Within PBEsol on HSE06 geometries, Cl on O's site in monoclinic ZrO2 (space group P21/c) (charge 0, spin 1/2, on the O site with 3 Zr at a mean 2.09 Å, about C1 symmetry, nucleus: Zr with 7 O at 2.06 to 2.30 Å, 5.58 Å from the atom with the most spin) is found to have a net spin on the atom (in its Voronoi cell) of 0.008 electrons.

EtSH adsorbed on α-cristobalite SiO2(101) with 4.9 single silanols per nm² (coverage 0.61 per nm², intact) was studied in r2SCAN+rVV10, where its net Bader charge on the adsorbate equals 0.06 e and its vacuum level shift on adsorption equals -0.02 eV.

Ge–O bond cleavage in Ge(GeH3)3–OH (germanium cluster model) by H3PO4 in aqueous solution (associative attack at 1 molar etchant, with 3 more water molecules included explicitly) was studied in ωB97M-V/C-PCM//B3LYP-D4 (remark: this method missed its lab check; the change with temperature is unreliable; rough, as its top isn't a saddle), where its log10 of the Eyring rate per bond in s⁻¹ (80 °C, 1 mol/L of etchant) equals 0.9 and its log10 of the Eyring rate per bond in s⁻¹ (160 °C, 1 mol/L of etchant) equals 1.3.

Within hybrid DFT (HSE06), the O_i defect in m-HfO2 (total magnetic moment 1 μB for q = +1 and 0 μB for q = 0) (remark: one vibration describes it poorly; from an extrapolated curve; such values missed their lab check) is found to have a Huang Rhys factor (charge +1, from the geometry of charge 0) of 45.

Within ωB97M-V//ωB97X-D3(BJ), the gas-phase reaction HfCp2Cl2 + HOSiH2OSiH2OH → Hf(OSiH2OSiH2OH)CpCl2 + CpH (path: direct proton transfer from the second OH; second reactant: a molecular model of a pair of neighbouring silanols; surface modeled: silica) (remark: not checked against measurements; part of the path wasn't followed, so the barrier may be higher; a far lower saddle may exist) is found to have a transition-state enthalpy at 298 K (relative to the separated reactants, singlet path, step 2 of 2) of 17.0 kJ/mol.

Cu at the (11-21)[1-100] symmetric tilt grain boundary in hcp Ru (most stable site, one solute atom per 0.84 nm²) was studied in DFT (r2SCAN), where its shortest Cu-Ru distance from the solute equals 2.52 Å, its Bader charge of the Cu solute equals 0.06 e and its Voronoi volume of the Cu solute equals 13.7 Å³.

the reaction of [Co(H2O)6]²⁺ with CH2N5⁻ in water to give [Co(CH2N5)(H2O)5]⁺ and H2O (ligand, in any protonation state: 5-aminotetrazolate) was studied in ωB97M-V/C-PCM//B3LYP-D4 with no outer waters (remark: the same calculation in ωB97M-V/SMD missed its lab check), where its log10 of the binding constant at 25 °C equals 7.6.

Within HSE06 on r2SCAN geometries, a Zn atom (bonded to 4 O; 3.52 Å from the defect) at interstitial H (charge -1; as a hydroxyl; nearest metals Zn at 2.4 Å, Ga at 2.4 Å, Zn at 2.6 Å, Ga at 2.9 Å and Zn at 3.2 Å) in a-InGaZnO (In:Ga:Zn = 1:3:6) (remark: such values missed their lab check; a learned potential made the glass; it may ionize in a larger cell; metals trap two of the electrons, and in HSE06 such forms are almost never as stable as charge +1) is found to have a quadrupole coupling C_Q of ⁶⁷Zn of 12.4 MHz.